{"formula": "CuPt-ordered GaP0.5As0.5", "case": "+1.5% [11-20] uniaxial strain", "xc": "MACE-MPA-0+D3(BJ) (machine-learned potential)", "lowest zone-center optical phonon frequency (negative if imaginary) [cm⁻¹]": 71.35}
{"formula": "hexagonal indium nitride", "case": "under biaxial strain of -3% in the (10-10) plane, other dimensions fixed", "xc": "PET-OMat-S (machine-learned potential)", "E(ε) − E(0) [meV/atom]": 26.81, "average in-plane stress (tensile positive) [GPa]": -9.420}
{"formula": "Li2GeWS6", "sg": "R3", "xc": "GGA-PBEsol", "mean atomic volume [Å³/atom]": 18.9}
{"formula": "ordered Ba0.8Ca0.2O", "sg": "I4/mmm", "case": "under biaxial strain of -0.8% in the (100) plane", "xc": "GGA-PBE", "direction-averaged hole mass mh (harmonic mean) [m_e]": 1.097, "E(ε) − E(0) [meV/atom]": 1.147, "average in-plane stress (tensile positive) [GPa]": -0.994}
{"formula": "KCsS", "sg": "F-43m", "xc": "HSE06@PBE", "calculated Eg (direct) [eV]": 3.580}
{"formula": "ordered Hg0.5Zn0.5Se", "sg": "P3m1", "case": "under biaxial strain of -0.8% in the (0001) plane", "xc": "r²SCAN", "E(ε) − E(0) [meV/atom]": 0.943, "average in-plane stress (tensile positive) [GPa]": -0.717}
{"formula": "AlIn2N3", "sg": "I-4m2", "xc": "GGA-PBE", "formation enthalpy [eV/atom]": -0.33}
{"formula": "W2NbTaS8", "sg": "P1", "case": "under biaxial strain of -2% in the (100) plane", "xc": "r²SCAN+D3(BJ)", "calculated Eg [eV]": 0.00}
{"formula": "wurtzite mercury selenide", "xc": "PET-OMat-S (machine-learned potential)", "formation enthalpy [eV/atom]": -0.19, "expt.": "HgSe (sphalerite, F-43m): formation enthalpy = -58.6 kJ/mol"}
{"formula": "CuSbF4", "sg": "Cmmm", "xc": "GGA-PBEsol", "mean atomic volume [Å³/atom]": 14.7}
{"formula": "SnPbO2", "sg": "P4mm", "case": "+1.5% [110] uniaxial strain", "xc": "HSE06@PBE", "calculated Eg [eV]": 1.31}
{"formula": "IrPdCoFe", "sg": "Pmmm", "xc": "revPBE", "total magnetic moment per atom [Bohr magnetons per atom]": 1.26}